Task: estimate the r²SCAN result for Sc4COS2 in P2/m, #10.
Answer: ε2 at 3 eV excluding the intraband (Drude) term 5.0 and ε2 at 5 eV excluding the intraband (Drude) term 6.1